{"compound": "MgIn14Bi", "space_group": "Amm2", "method": "r²SCAN", "formation energy from the elements [eV atom⁻¹]": 0.00}